First-principles data

compound	space group	system	functional	remark	result
MnFeCo	P3m1	-	vdW-DF-cx	-	average DOS within approximately ±0.2 eV of the Fermi level 1.401 states/eV per atom; average electron speed at the Fermi level 2.871 10⁵ m/s; spin polarization P close to the Fermi level -1.38 %; highest spin magnetic moment among all atomic sites 0.585 μB
MnBi	P63/mmc, #194	-	r2SCAN	without LO-TO splitting	maximum zone-center phonon frequency (no LO-TO splitting) 214 1/cm
Cd6S3SeTe2	P3m1, #156	-	PW91	doubtful: it includes the strain energy of another functional's geometry	formation energy per atom -0.55 eV/atom
Sr4GeBr4	P-43m, #215	-	r2SCAN	doubtful: it includes the strain energy of another functional's geometry	formation energy per atom -1.71 eV/atom
SnTaGe2	P3m1, #156	-	PBE	-	formation energy per atom 0.59 eV/atom
Au2Al	P63/mmc, #194	-	PBE+D4	-	average DOS within approximately ±0.2 eV of the Fermi level 0.220 states/eV per atom
Al4HfZrC5	R3m	-	PET-OMat-S (machine-learned potential)	-	elastic tensor component C44 128.4 GPa; VRH Poisson's ratio 0.215; isotropic aggregate VP 8.055 km s⁻¹; transverse wave speed cT in a polycrystalline solid 4.855 km s⁻¹; ΘD (elastic) 697.7 K
BaAl2ZrO6	P4/mmm, #123	-	SCAN	-	formation energy per atom -3.26 eV/atom
LaMnSi2	Cmcm, #63	-1% biaxial strain in the (100) plane	PET-OMat-S (machine-learned potential)	-	energy difference ΔE with respect to the unstrained lattice 2.064 meV per atom; average in-plane stress (tensile positive) -1.861 GPa
Ti2CN	R-3m	-	PBEsol	-	V/N 9.6 Å3/atom
Li4PCl	R-3m, #166	-1.5% biaxial strain in the (0001) plane	HSE06@PBE	-	computed energy gap 1.45 eV
PdFe2Pt4Ni5	Pmm2, #25	-	r2SCAN	-	net spin moment 1.00 μ_B/atom